Calculated properties

r²SCAN predicts that the (100) surface of CaSi2O5 in P-1 (ending in O over CaO, from the bulk band edges) has an electron affinity of 0.69 eV. r2SCAN+rVV10 gives a ZnCd₂Se₂S(310) slab in No. 36 (outermost layer CdSe, subsurface CdZnSeS, from the bulk band edges) an electron affinity of 4.63 eV. HSE06 predicts that a C₂H₆KN₄O₄P(010) slab in No. 43 (outermost layer H (out of NH), subsurface NH (out of NH₂), CO, O, H (out of NH₂), NH, KP, N (out of NH) and NH₂, from the bulk band edges) has an electron affinity of -0.28 eV. HSE06 predicts that an Ag₂GeTe₂S(100) slab in No. 36 (outermost layer Te, subsurface Ag, from the bulk band edges) has an electron affinity of 4.56 eV. r2SCAN+U predicts that a monoclinic CoBa₂Si₂O₇(010) slab (outermost layer 2 Ba, subsurface 2 O, from the bulk band edges) has an electron affinity of -0.96 eV. r2SCAN+rVV10 predicts that a Mg₂BaSe₃(001) slab in No. 71 (outermost layer Mg, subsurface Se, from the bulk band edges) has an electron affinity of 3.11 eV. HSE06 gives an Al₂KBr₇(001) slab in No. 14 (outermost layer Br (out of KBr₃), subsurface AlBr, Br, KBr₂ (out of KBr₃) and Br, from the bulk band edges) an electron affinity of 2.72 eV. HSE06 gives a GaAgSeS(011) slab in No. 24 (outermost layer Ag, subsurface Se, from the bulk band edges) an electron affinity of 4.13 eV. HSE06 gives the (01-12) surface of Na2Ta4O11 in R-3c (ending in 0.5 Na (out of NaO) over O, 2 O, Ta, O, Ta, O, Ta, 2 O, O, NaO and TaO, from the bulk band edges) an electron affinity of 3.44 eV. r²SCAN gives a BeB₂C₂(010) slab in No. 59 (outermost layer Be, subsurface B₄C₄, from the bulk band edges) an electron affinity of 3.26 eV. HSE06 predicts that a Sr₂NiP₂O₈(010) slab in No. 14 (outermost layer Sr, subsurface O, from the bulk band edges) has an electron affinity of 0.97 eV. r²SCAN predicts that a PbAg₂O₂(20-1) slab in No. 15 (outermost layer a half-occupied layer of PbO₂, subsurface 2 Ag, from the bulk band edges) has an electron affinity of 3.90 eV.